* one Pt atom replacing one Si atom 2.5 Å under the Si-terminated (112) face of MoSi2 in its tetragonal form: rev-vdW-DF2 vertical position of Pt above the clean surface's outermost atoms -2.24 Å, Pt displacement from the ideal lattice site 0.30 Å, shortest Pt–Si distance 2.44 Å, shortest Pt–Mo distance 2.64 Å, q_Bader(Pt) -1.18 e, maximum atomic displacement d_max in the host 0.36 Å
* one Pt atom in Nb(110) (substitutional site, top surface layer): rev-vdW-DF2 vertical position of Pt above the clean surface's outermost atoms -0.14 Å, Pt displacement from the ideal lattice site 0.14 Å, shortest Pt–Nb distance 2.69 Å, q_Bader(Pt) -1.45 e, maximum atomic displacement d_max in the host 0.07 Å
* Pt_W in WSi2(112) (tetragonal, Si-terminated, site depth 1.2 Å): rev-vdW-DF2 vertical position of Pt above the clean surface's outermost atoms -1.39 Å, Pt displacement from the ideal lattice site 0.20 Å, shortest Pt–Si distance 2.51 Å, q_Bader(Pt) -1.28 e, maximum atomic displacement d_max in the host 0.29 Å
* substitutional Pt impurity at a lattice site 1.8 Å beneath the (100) surface of Rh: rev-vdW-DF2 vertical position of Pt above the clean surface's outermost atoms -1.82 Å, Pt displacement from the ideal lattice site 0.00 Å, shortest Pt–Rh distance 2.66 Å, q_Bader(Pt) -0.21 e, maximum atomic displacement d_max in the host 0.03 Å
* single Pt-for-Ti substitution 1.8 Å under the terminating Si plane of C54 TiSi2(111), a < b < c setting: rev-vdW-DF2 (remark: the clean surface is partly reconstructed) vertical position of Pt above the clean surface's outermost atoms -2.18 Å, Pt displacement from the ideal lattice site 0.43 Å, shortest Pt–Si distance 2.45 Å, q_Bader(Pt) -1.22 e, maximum atomic displacement d_max in the host 0.38 Å
* Pt substituting for one Si atom in the outermost atomic layer of Si-terminated IrSi(011), lattice parameters b < a < c: rev-vdW-DF2 vertical position of Pt above the clean surface's outermost atoms 0.37 Å, Pt displacement from the ideal lattice site 0.44 Å, shortest Pt–Si distance 2.52 Å, shortest Pt–Ir distance 2.59 Å, q_Bader(Pt) -0.33 e, maximum atomic displacement d_max in the host 0.21 Å
* substitutional Pt at the Nb site 4.1 Å below the Si-terminated NbSi2(10-12) surface: rev-vdW-DF2 vertical position of Pt above the clean surface's outermost atoms -4.20 Å, Pt displacement from the ideal lattice site 0.10 Å, shortest Pt–Si distance 2.63 Å, q_Bader(Pt) -1.04 e, maximum atomic displacement d_max in the host 0.22 Å
* substitutional Pt at the Ru site 4.3 Å below the Al-terminated RuAl(100) surface: rev-vdW-DF2 vertical position of Pt above the clean surface's outermost atoms -4.29 Å, Pt displacement from the ideal lattice site 0.01 Å, shortest Pt–Al distance 2.63 Å, shortest Pt–Ru distance 2.97 Å, q_Bader(Pt) -2.11 e, maximum atomic displacement d_max in the host 0.06 Å
* one Pt atom in Pd(100) (substitutional site, top surface layer): rev-vdW-DF2 vertical position of Pt above the clean surface's outermost atoms -0.07 Å, Pt displacement from the ideal lattice site 0.07 Å, shortest Pt–Pd distance 2.71 Å, q_Bader(Pt) -0.19 e, maximum atomic displacement d_max in the host 0.05 Å
* platinum incorporated at one Al lattice site 4.7 Å beneath the Al-terminated (001) surface of CuAl2 (θ): rev-vdW-DF2 vertical position of Pt above the clean surface's outermost atoms -4.71 Å, Pt displacement from the ideal lattice site 0.26 Å, shortest Pt–Al distance 2.50 Å, shortest Pt–Cu distance 2.72 Å, q_Bader(Pt) -1.79 e, maximum atomic displacement d_max in the host 0.22 Å
* substitutional Pt impurity at a lattice site 4.5 Å beneath the (0001) surface of Ti: rev-vdW-DF2 (remark: magnetic, but relaxed without spin) vertical position of Pt above the clean surface's outermost atoms -4.52 Å, Pt displacement from the ideal lattice site 0.01 Å, shortest Pt–Ti distance 2.79 Å, q_Bader(Pt) -2.35 e, maximum atomic displacement d_max in the host 0.24 Å
* substitutional Pt impurity at a lattice site 2.5 Å beneath the (110) surface of Cu: rev-vdW-DF2 (remark: run without spin, though it may be magnetic) vertical position of Pt above the clean surface's outermost atoms -2.44 Å, Pt displacement from the ideal lattice site 0.03 Å, shortest Pt–Cu distance 2.55 Å, q_Bader(Pt) -0.62 e, maximum atomic displacement d_max in the host 0.11 Å